Computed values

Compound	System	Theory	Remark	Result
bare silicon (100) surface with p(2×2) buckled dimers	reaction SiH2Cl2 → SiH2Cl* + Cl* (dissociative adsorption), simulation cell of area 1.18 nm²	HSE06-D3(BJ)//r2SCAN+rVV10	its k-points omit Γ, so the gap may be too wide	calculated electronic gap of the thin slab model with its surface states prior to the reaction step 0.80 eV; highest occupied level of the slab relative to the vacuum level before the reaction -5.50 eV; E_LUMO of the slab vs. vacuum (before the step) -4.70 eV; calculated band gap of the thin slab at the transition state (surface states included) 0.96 eV; calculated thin-slab band gap including surface states with the products adsorbed 0.99 eV
β-Si3N4(0001) with 6.0 × 10¹⁴ NH2/cm² and 6.0 × 10¹⁴ NH/cm²	etch step (*N)2(*NH)SiF + HF(g) + H2O(g) → (*N)2SiF2···*NH2 + H2O(g) (HF adding across the Si-N back bond (to *NH), with H2O as the proton's relay; biaxially strained by -2%), in-plane cell area of 1.44 nm²	HSE06-D3(BJ)//r2SCAN+rVV10	other bonds change too	calculated band gap Eg of the thin slab after reaction (surface states included, any gas-phase product removed) 4.26 eV; highest occupied energy level of the slab relative to vacuum after the reaction step and removal of any gaseous product -5.03 eV; slab LUMO energy vs. vacuum after reaction, with any gas-phase product removed -0.76 eV
OH-terminated α-cristobalite SiO2(101) with 4.9 OH nm⁻² as single silanols	reaction O-H* + BCl3 + MeNH2 → O-BCl2* + MeNH2·HCl (first ligand exchange), simulation cell of area 1.63 nm²	HSE06-D3(BJ)//r2SCAN+rVV10	the saddle covers only a later part of the step	calculated band gap of the thin slab at the transition state (surface states included) 6.28 eV
Ge(111), with one H on each top Ge atom	etch step (*Ge)2GeH2 → the surface without it + GeH2(g) (GeH2 leaving; once the site has reacted with 1 H2), 1.25 nm² cell	HSE06-D3(BJ)//r2SCAN+rVV10	includes the relief of any strain from the step before; its k-points omit Γ, so the gap may be too wide	calculated band gap Eg of the thin slab after reaction (surface states included, any gas-phase product removed) 0.59 eV; highest occupied energy level of the slab relative to vacuum after the reaction step and removal of any gaseous product -4.89 eV; slab LUMO energy vs. vacuum after reaction, with any gas-phase product removed -4.30 eV
H-terminated Si0.5Ge0.5(100)-(2×1) with one H per dimer atom	etch step (*Ge)2(*SiH)Ge• + CF3I(g) → (*Ge)2(*SiH)GeI + CF3(g) (the dangling bond taking I from CF3I), in-plane cell area of 1.22 nm²	HSE06-D3(BJ)//r2SCAN+rVV10	its k-points omit Γ, so the gap may be too wide; one random arrangement of the alloy	calculated thin-slab bandgap (before the etch step, surface states included) 1.23 eV; highest occupied level of the slab relative to the vacuum level before reaction -5.16 eV; energy of the lowest unoccupied state of the initial slab, referenced to vacuum -3.93 eV; calculated band gap Eg of the thin slab after reaction (surface states included, any gas-phase product removed) 2.06 eV; highest occupied energy level of the slab relative to vacuum after the reaction step and removal of any gaseous product -5.57 eV; slab LUMO energy vs. vacuum after reaction, with any gas-phase product removed -3.51 eV
alpha-Al2O3(1-102) bearing 4.1 terminal OH/nm² and 4.1 bridging OH/nm²	etch step *Al + *OH + HF(g) + NH3(g) → *Al-F + H2O(g) + NH3(g) (HF turning OH into H2O, with NH3 as the proton's relay), in-plane cell area of 1.22 nm²	HSE06-D3(BJ)//r2SCAN+rVV10	the saddle covers only a later part of the step	calculated thin-slab band gap including surface states at the transition state 6.01 eV